Calculated properties

Calculations on e + PtCl3 → Cl + PtCl2+ + 2e (dissociative ionization, gas phase) with CCSD(T)//ωB97X-D3(BJ) (remark: not checked against measurements) yield a 0 K thermochemical threshold energy of 12.42 eV.
With r2SCAN+rVV10, we obtain for the reaction HfCl4 → HfCl3* + Cl* at a full inhibitor layer of CF3COOH (bound by CF3COOH → C2O2F3* + ½ H2; 6.1 per nm²) on clean copper (111) surface (1.48 nm² surface unit cell) (remark: the inhibitors move aside, over an unknown barrier) a length of the reacting Hf–Cl bond in the transition-state structure of 2.86 Å and a length of the reacting Cl–Cu bond in the transition-state structure of 2.81 Å.
Calculations on 4-layer MoS2 with AbA BcB CaC AcA stacking (stacking listed bottom to top, anions in uppercase) with rev-vdW-DF2 (remark: not checked against measurements) yield a mean on-site electrostatic potential of layer 2 with respect to that of layer 1 (layers labeled from the bottom) of -52.9 mV, a mean on-site electrostatic potential of layer 3 with respect to that of layer 2 (layers labeled from the bottom) of -63.3 mV and a mean on-site electrostatic potential of layer 4 with respect to that of layer 3 (layers labeled from the bottom) of -10.2 mV.
With r2SCAN+rVV10, we obtain for a surface Ta atom (bonded to 5 N, and to Cl of the adsorbate; 0.6 Å below the adsorbate-free surface's top heavy atom; one of 2 alike) beside reacted SiH2Cl2 (split into ClH2Si (on Ta) and Cl (on Ta)) on bare cubic TaN(100), distorted (coverage 0.65 per nm²) (remark: the thin slab distorts; the surface is metastable, as it has a lower form; other products may be lower) a Ta-N bond length (min) of 2.20 Å, a max. Ta-N bond distance of 2.30 Å and a Ta(surface)-Cl(adsorbate) bond distance of 2.60 Å.
With LC-ωPBE, we obtain for a near-interfacial dangling bond on a C atom that replaces a top-layer Si and bonds to three other C atoms in SiO2-covered polar-face 4H-SiC (model 4) (0.9 Å into the 4H-SiC from interface 1, the Si face, (0001), of 4H-SiC against SiO2, total charge 0, reaction: C• + HF → C-F + H) (remark: one path at one site in one model; not checked against measurements) a ΔEIS vs. DB⁰ + HF(g) of -0.03 eV, a TS energy referenced to the separated reactants, neutral dangling bond and gas-phase HF of 2.79 eV, a ΔEFS vs. DB⁰ + HF(g) of 1.54 eV and a ΔE of reaction, isolated reactants to isolated products of 1.40 eV.
With LAK, we obtain for LaOs4B4 (space group P42/n) (r2SCAN structure) a ρ₀λ product along a (constant mean free path approximation) of 23.2 ×10⁻¹⁶ Ω m², a (ρ₀λ)_c, constant mean free path of 16.5 ×10⁻¹⁶ Ω m² and a product of bulk resistivity and electron mean free path ρ0λ (constant λ, conductivity averaged over directions) of 20.4 ×10⁻¹⁶ Ω m².
With transition-state theory on r2SCAN+rVV10, we obtain for the reaction O-H* + Mo(NMe2)4 → O-Mo(NMe2)3* + HNMe2 (Mo(NMe2)4 = tetrakis(dimethylamido)molybdenum) at a full inhibitor layer of bis(dimethylamino)dimethylsilane (bound by SiMe2(NMe2)2 + H* → SiC4H12N* + C2H7N; 1.8 per nm²), less one molecule per cell, on amorphous Al2O3 with 7.2 OH per nm² (1.11 nm² cell, gas at 10 Pa) (remark: not checked against measurements; an unconfirmed saddle; its electronic state is in doubt; one patch of a glass that a learned potential made; the slab has a lower form; with estimated vibrations) a common logarithm of the net per-site reaction rate in s⁻¹ at 150 °C, competition from other reactions ignored of 3.9, a common logarithm of the net per-site reaction rate in s⁻¹ at 250 °C, competition from other reactions ignored of 2.2 and a common logarithm of the net per-site reaction rate in s⁻¹ at 350 °C, competition from other reactions ignored of 0.8.
Calculations on a free-standing (001) slab of polar orthorhombic (Pca21) ZrO2 with 6 cation layers (polar c axis, 2 O replaced by NH per 27 Å² cell on each surface, faces labeled by the as-cut polarization) with LDA on r2SCAN+rVV10 geometries (remark: not checked against measurements) yield a total energy of the corresponding bulk phase relative to the bulk m-phase (P21/c) of 40.1 meV per cation.
Calculations on the aqueous cleavage of the Si-Si bond of Si(AsH2)(SiH3)(OH)-SiH3 (a cluster model of silicon with arsenic) by HF2⁻ (3 additional explicit H₂O, etchant at 1 mol L⁻¹, associative reaction path) with PBE0-D3(BJ)/SMD//B3LYP-D4 (remark: this method missed its lab check) yield a G(reactant complex) − G(separated reactants) at 25 °C of 17.8 kJ/mol, a free energy of the Si–F bond-forming transition state TS1 relative to the isolated reactants at 25 °C of 57.0 kJ/mol, a Gibbs energy change from the separated reactants to the first intermediate (adduct) at 25 °C of 35.4 kJ/mol, a free energy of the Si–Si cleavage transition state TS2 at 25 °C relative to the reactants at infinite separation of 76.9 kJ/mol, a second-intermediate free energy referenced to the free reactants (bond broken, entering group bonded to the centre, 25 °C) of 64.8 kJ/mol and a relative Gibbs energy of the post-reaction complex (25 °C, separated reactants as zero) of -62.8 kJ/mol.
With r2SCAN-D4//PBE0-D3(BJ), we obtain for the gas-phase reaction Ir(Me-amd)(chd) → Ir(Me-amd) + chd (Me-amd: N,N'-dimethylacetamidinato, chd: 1,3-cyclohexadiene) (remark: not checked against measurements) a bond dissociation enthalpy at 298 K of 416.2 kJ/mol.
With HSE06 on r2SCAN geometries, we obtain for a Zn atom (neighbours O at 1.87, 1.91 and 1.97 Å; nearest metal Ga at 2.88 Å; 2.3 Å from the defect) at an O vacancy (charge +2; the missing O was bonded to 1 Ga and 3 Zn; nearest metals Zn at 2.1 Å, Zn at 2.2 Å, Zn at 2.3 Å, Ga at 2.4 Å and Zn at 3.5 Å) in amorphous ternary oxide containing gallium and zinc in a mole ratio of 1 to 5 (remark: such values missed their lab check; a learned potential made the glass; includes a lasting rearrangement of the glass) a QCC C_Q for Zn-67 of 51.8 MHz and a η (EFG) of 0.28.
Calculations on *Mo(C6H6)(NH2) → *Mo(C6H6) + *NH2 on β-Mo2N(001) (Mo/N-terminated) with harmonic transition-state theory on RPBE//rev-vdW-DF2 yield a decadic logarithm of the forward rate coefficient in s⁻¹ at 200 °C of 5.4, a decadic logarithm of the forward rate coefficient in s⁻¹ at 300 °C of 6.8, a decadic logarithm of the forward rate coefficient in s⁻¹ at 400 °C of 7.7 and a log10 kb (s⁻¹ per site, unit coverages) at 300 °C of 8.2.